At the r2SCAN level, Ga12PdPr2 (P4/nbm) shows an electrons per atom (filled shells, Ga 4p) of 2.0 and a band centre from the Fermi level (filled shells, Ga 4p) of -3.68 eV.

At the r2SCAN level, CaGe4Pd4Sc2 (Immm) shows an electrons per atom (filled shells, Ge 4p) of 3.2 and a band centre from the Fermi level (filled shells, Ge 4p) of -3.18 eV.

At the r2SCAN level, Rh2ZnGe (Fm-3m) shows an electrons per atom (filled shells, Rh 4d) of 8.6, a band centre from the Fermi level (filled shells, Rh 4d) of -3.26 eV, an electrons per atom (filled shells, Zn 3d) of 10, a band centre from the Fermi level (filled shells, Zn 3d) of -7.96 eV, an electrons per atom (filled shells, Ge 4s) of 1.4 and a band centre from the Fermi level (filled shells, Ge 4s) of -10.34 eV.

At the r²SCAN+rVV10 level, TlGaTe2 (thallium gallium ditelluride) (I4/mcm) shows an electrons per atom (filled shells, Te 5s) of 1.7, a band centre from the valence band top (filled shells, Te 5s) of -10.73 eV, an electrons per atom (filled shells, Te 5p) of 4.3 and a band centre from the valence band top (filled shells, Te 5p) of -2.24 eV.

At the r2SCAN level, CaNi4P2Sb (P4/mmm) shows an electrons per atom (filled shells, P 3p) of 4.0 and a band centre from the Fermi level (filled shells, P 3p) of -4.73 eV.

According to r2SCAN, Y2Ir4InSi3 (P-4m2) has an electrons per atom (filled shells, In 5p) of 2.1, a band centre from the Fermi level (filled shells, In 5p) of -4.20 eV, an electrons per atom (filled shells, Si 3p) of 2.8 and a band centre from the Fermi level (filled shells, Si 3p) of -4.27 eV.

According to r²SCAN+U, Tl2HgPu3O12 (P-1) has an electrons per atom (filled shells, Pu 6d) of 1.6, a band centre from the valence band top (filled shells, Pu 6d) of -3.54 eV, an electrons per atom (filled shells, Pu 5f) of 4.8, a band centre from the valence band top (filled shells, Pu 5f) of -1.89 eV, an electrons per atom (filled shells, O 2p) of 4.4 and a band centre from the valence band top (filled shells, O 2p) of -2.31 eV.

According to r2SCAN, AsScV (Pnma) has an electrons per atom (filled shells, Sc 3d) of 2.0, a band centre from the Fermi level (filled shells, Sc 3d) of -2.04 eV, an electrons per atom (filled shells, V 3d) of 4.0, a band centre from the Fermi level (filled shells, V 3d) of -1.56 eV, an electrons per atom (filled shells, As 4s) of 1.5 and a band centre from the Fermi level (filled shells, As 4s) of -11.96 eV.